Within r²SCAN+rVV10, F2 adsorbed on bare Ti(0001) (coverage 0.84 per nm², reacted: split into 2 × F (on Ti), 1 F-F bond opened) (remark: the slab's magnetism is unchecked; the slab's magnetism is probably much exaggerated; some Bader basins are ill defined) is found to have a net Bader charge on the adsorbate's original atoms of -1.62 e.
the Br-transfer step from adsorbed AlBr₃ to the Mo(110) surface, AlBr₃* → AlBr₂* + Br* was studied in RPBE//rev-vdW-DF2 (remark: the barrier may be too low, as DFT didn't follow the whole path; no saddle, as the path falls straight to the products; a reactant or product has no intact minimum), where its energy of the proposed path's top relative to the gas-phase reactant equals -1.57 eV.
The metal with the most spin at an O vacancy holding one H (charge 0; with one electron trapped on metals) in underdense amorphous InGaZnO₄ of density 4.75 g/cm³ was studied in r²SCAN (remark: not checked against measurements; a learned potential made the glass; this method's Ga and In couplings were 30 to 70% too small in two measured radicals; the isotropic part lacks core polarization; such forms are almost never the stable ones; some sites may ionize in a larger cell), where its isotropic ¹¹⁵In hyperfine coupling (mean over 9 sites where that is In) equals 5973 MHz, its isotropic ¹¹⁵In hyperfine coupling (lowest of 9 sites where that is In) equals 4287 MHz, its isotropic ¹¹⁵In hyperfine coupling (highest of 9 sites where that is In) equals 7816 MHz, its scatter (1σ) of the isotropic ¹¹⁵In hyperfine coupling (over 9 sites where that is In) equals 1269 MHz, its isotropic ¹¹⁵In hyperfine coupling (mean over the 4 sites where it's bonded to 3 O) equals 6520 MHz and its isotropic ¹¹⁵In hyperfine coupling (mean over the 3 sites where it's bonded to 4 O) equals 5606 MHz.
Within binary-encounter-Bethe (BEB) theory on Hartree-Fock orbitals with an ωB97M-V threshold, gaseous SeCl(NHMe) (name: chloro(methylamido)selenium) (remark: not checked against measurements) is found to have an electron-impact ionization rate coefficient (Maxwellian electrons, kT = 2 eV) of 4.2e-16 m³/s, an electron-impact ionization rate coefficient (Maxwellian electrons, kT = 3 eV) of 3e-15 m³/s, an electron-impact ionization rate coefficient (Maxwellian electrons, kT = 5 eV) of 1.8e-14 m³/s and an electron-impact ionization rate coefficient (Maxwellian electrons, kT = 10 eV) of 8.8e-14 m³/s.